When Cu1 Te3 Th1 Tl1 (Pnma, No. 62) is calculated with HSE06, the cell volume per atom is 30.3 Å³ per atom. When Si1 Zr1 (F-43m, No. 216) is calculated with HSE06, on the structure from r²SCAN+rVV10, of the electrons alone, at long wavelengths, the HSE06-calculated refractive-index anisotropy Δn is 0.000 and the index of refraction calculated with HSE06 is 4.343. We ran Eliashberg theory (on r²SCAN's linear response, with PBEsol's spin-orbit correction) on Ge4 Ir1 (P3121, No. 152) and found that its Sommerfeld coefficient γ (r2SCAN, SOC-corrected where applicable) is 4.28 mJ/(mol K²), its anisotropic Migdal–Eliashberg critical temperature Tc (r²SCAN, SOC-corrected where applicable) is 1.0 K, its dimensionless e-ph coupling constant is 0.47, its Tc (isotropic Migdal–Eliashberg) is 0.8 K, its London penetration depth λL in the clean limit is 122 nm and its ξ_clean (r²SCAN, incl. spin-orbit coupling correction, if any) is 383 nm. We ran G₀W₀@r²SCAN, before the exciton on Nb1 O4 Sc1 (I41md, No. 109) and found that its calculated G₀W₀ quasiparticle gap (excitonic effects neglected) is 4.37 eV. When C1 Mn1 N2 (R-3m, No. 166) (temperature: 300) is calculated with r²SCAN (remark: without scattering by spins), the max. principal κL (300 K, BTE, r2SCAN) is 12.50 W/m-K, the r2SCAN-BTE orientationally averaged lattice thermal conductivity at 300 K in the isotopically pure limit is 10.03 W/m-K, the a-axis lattice thermal conductivity at 300 K (r2SCAN, phonon BTE) is 8.79 W/m-K, the b-axis κl at T = 300 K obtained by solving the BTE with the r²SCAN functional is 8.79 W/m-K and the phonon thermal conductivity along the c axis at 300 K from r2SCAN Boltzmann transport calculations is 12.50 W/m-K. When SnBrF (Pnma) is calculated with r²SCAN, the compression modulus is 14 GPa. When the (11-1) surface of BeSi7B55As7 (P1) is calculated with r²SCAN+rVV10 (remark: may be polar), the surface energy σ is 2.82 J/m^2. We ran Boltzmann equation in PET-OMat, on a structure that the potential relaxed and DFT didn't on Nd4 O12 Ti3 (R-3, No. 148) (temperature: 300) and found that its MLIP-BTE ⟨κ_lat⟩ at 300 K is 1.71 W/m-K, its phonon thermal conductivity in the direction of highest conductivity at 300 K from Boltzmann transport calculations with an ML potential is 1.90 W/m-K, its smallest eigenvalue of κ_lat (ML potential, phonon BTE, T = 300 K) is 1.33 W/m-K, its lattice thermal conductivity anisotropy ratio κ_max/κ_min at 300 K (BTE, machine-learned potential) is 1.43, its average lattice thermal conductivity without isotope scattering at 300 K from the Boltzmann transport equation with a machine-learned interatomic potential is 1.71 W/m-K and its average phonon linewidth as a percentage of frequency at 300 K from a BTE calculation with a machine learning potential (MLP) is 5.90 %. We ran r²SCAN on ordered K0.125Na0.375Li0.5O (P-3m1, No. 164) and found that its shear modulus G is 40 GPa and its tensile modulus is 100 GPa. We ran r²SCAN on B12 La1 (Fm-3m, No. 225) and found that its magnetic moment is 0.00 μ_B/atom. We ran HSE06 on MgMn2Se2S (P3m1) and found that its calculated smallest direct gap is 3.12 eV. When ordered Cd0.75Zn0.25S (I-42m, No. 121) is calculated with r²SCAN+rVV10, the compression modulus is 67 GPa.